DFT results

ordered ZnTe0.5S0.5 (Cm), vacant Te site, under growth conditions most conducive to the defect, on the 2a site at (0.43, 0, 0.79) by r²SCAN with HSE06 band edges (remark: further charges may be stable) → formation energy at the VBM for charge state +2 0.41 eV, formation energy at the VBM for charge state 0 2.19 eV
orthorhombic BaCu2Se2, vacant Se site, 4c site (0.34, 0.25, 0.46), most favorable growth conditions for this defect by r²SCAN with HSE06 band edges → defect formation energy with E_F halfway between the VBM and CBM 2.62 eV
YCuSe2 (C2/m), N on Se's site, site 4i at 0.38 0 0.71 by HSE06 → (0/-) CTL above the VBM 0.04 eV, (0/-) CTL below the CBM 1.93 eV
olivine-type calcium thiosilicate, Si antisite on the S site, Wyckoff 8d, x = 0.17, y = 0.54, z = 0.27 by r²SCAN with HSE06 band edges (remark: further charges may be stable) → N_unpaired (q = +4) 0.00, N_unpaired (q = +2) 0.00, N_unpaired (q = +1) 1, N_unpaired (q = 0) 2, N_unpaired (q = -1) 1, N_unpaired (q = -2) 0.00
TaNbCSe2 (P3m1) by r²SCAN+rVV10 → closest Ta–C contact distance 2.22 angstrom, closest Nb–C contact distance 2.26 angstrom, closest Ta–Se contact distance 2.61 angstrom, closest Nb–Se contact distance 2.62 angstrom
YSc3O6 (P21/m), interstitial Y by r²SCAN with HSE06 band edges (remark: further charges may be stable) → N_unpaired (q = +3) 0.00, N_unpaired (q = +2) 1
Ag2VO2(AsO4) (P-1), self-localized electron by r²SCAN → self-trapping energy 0.31 eV, E_c − E_t 0.83 eV, lattice distortion energy 0.52 eV, barrier height for site-to-site hopping 0.09 eV
SrNi2V2O8(110) slab (I4_1cd), terminated by half a plane of O, with O (out of NiV2O4), NiV2O3 (out of NiV2O4), half a plane of O, O, Sr2Ni2O2, O and 2 O beneath, from the bulk band edges by HSE06 → E_vac − E_CBM 4.92 eV